Computed values

r²SCAN+rVV10 run on rock salt AlN with P on 2.08% of the anion sites, Al₄₈PN₄₇ cell at its equilibrium lattice parameters finished: effective coordination number of Al = 5.9, mean bond length of Al = 2.027 Å, effective coordination number of N = 5.9, mean bond length of N = 2.024 Å, effective coordination number of P = 6.0, mean bond length of P = 2.197 Å